{"compound": "intermediate in the aqueous cleavage of the Si-Si bond of Si(OH)3-SiH2CH3 (a cluster model of carbon-doped silicon) by HF2⁻", "system": "3 further explicit waters, etchant at 1 mol/L, associative path; at this point: adduct", "method": "B3LYP-D4/C-PCM", "length of the Si–Si bond to the leaving group [Å]": 2.347, "d(Si–F) of the new bond [Å]": 1.797, "∠(new bond, bond to LG) [°]": 88}
{"compound": "pre-reaction complex of the gas-phase oxidative addition Ru(CH2CHCH2)2 + Si2H6 → Ru(CH2CHCH2)2(SiH3)2", "system": "2S+1 = 1", "method": "ωB97X-D3(BJ)", "scissile Si–Si bond distance [Å]": 2.34, "Mayer BO for the Si-Si bond that undergoes cleavage": 0.93, "Ru–Si distance for the shorter bond formed in the reaction [Å]": 2.33, "Ru–Si bond order (Mayer) for the shorter of the bonds formed in the reaction": 0.78, "Ru–Si distance for the longer bond formed in the reaction [Å]": 3.75, "Ru-Si Mayer index, longer of the reaction's new bonds": 0.05}
{"compound": "earliest first-order saddle point in the aqueous hydrolysis of the Si-Si linkage of Si(OH)3-SiH(SiH3)2, a cluster representing silicon", "system": "3 further explicit waters, in pure water, associative path; at this point: Si-O forms", "method": "B3LYP-D4/C-PCM", "length of the Si–Si bond to the leaving group [Å]": 2.338, "imaginary frequency (absolute value) [cm^-1]": 110, "silicon–oxygen separation along the forming bond [Å]": 2.298, "forming bond–leaving group bond angle [°]": 82}
{"compound": "the first intermediate in the aqueous cleavage of the Si-Si bond of SiF3-SiH3 (a cluster model of silicon) by NH2O⁻", "system": "3 further explicit waters, etchant at 1 mol/L, associative path; at this point: adduct", "method": "B3LYP-D4/C-PCM", "length of the Si–Si bond to the leaving group [Å]": 2.354, "d(Si–N) of the new bond [Å]": 1.969, "∠(new bond, bond to LG) [°]": 91}